## gas-phase oxidative addition Ru(cymene) + CH3OH → RuH(cymene)(CH3O), cymene: p-cymene
ωB97X-V results
Hirshfeld charge on the Ru in the first reactant: 0.19 e

## gas-phase oxidative addition Ru(Me-amd)2(CO) + SiH2Cl2 → Ru(Me-amd)2(SiH2Cl)Cl(CO), Me-amd: N,N'-dimethylacetamidinate
ωB97X-D3(BJ) results
Hirshfeld charge on the Ru in the first reactant: 0.47 e
Si-Cl distance (reacting bond in the second reactant): 2.04 Å
Si-Cl Mayer bond order (reacting bond in the second reactant): 1.18
Hirshfeld charge on the Si in the second reactant: 0.35 e